## Ca2PdTe (R-3m)
r2SCAN results
electronic permittivity: 12.75

## ZnAl$_{2}$SiP$_{4}$ (P222$_{1}$, No. 17)
r2SCAN results
electronic permittivity: 8.28